We ran LDA on r2SCAN+rVV10 geometries on a shorted capacitor of wurtzite Al0.67Sc0.33N (0001) between Ti-ended TiN(111) electrodes (8 cation planes thick, ordered alloy with zigzag chains of the rarer cation, rock-salt TiN strained to fit the film, abrupt single-domain model, polarized from bottom to top, with one N moved from the film's outermost layer into the electrode at the top interface, one per 55 Å², neutral cell) (remark: not checked against measurements; the electrode is strained by up to 5.6%) and found that its energy to move that N into the electrode is 8.18 eV.
We ran LDA on r2SCAN+rVV10 geometries on a short-circuited MIM structure (insulator: wurtzite AlN(0001), electrodes: RuAl(110)) (8 cation planes thick, CsCl-type RuAl strained to fit the film, abrupt single-domain model, polarized from bottom to top, with one N moved from the film's outermost layer into the electrode at the bottom interface, one per 83 Å², neutral cell) (remark: not checked against measurements; the electrode is strained by up to 6.2%) and found that its energy to move that N into the electrode is 1.90 eV.